## monoclinic zirconium(IV) oxide in P21/c, Ca–H defect pair (Ca_Zr–H_i), charge 0, spin 1/2, about C1 symmetry, nucleus: Zr with 7 O at 2.09 to 2.17 Å, 2.09 Å from the atom with the most spin
hybrid DFT (HSE06) results
remark: this charge is never the stable one; the isotropic part is numerically unsure by about 3 MHz; the isotropic part lacks core polarization
smallest-magnitude principal value of the ⁹¹Zr hyperfine tensor: 11.5 MHz
⁹¹Zr principal hyperfine coupling constant of intermediate magnitude: 13.3 MHz
⁹¹Zr principal hyperfine coupling constant of largest magnitude: 14.1 MHz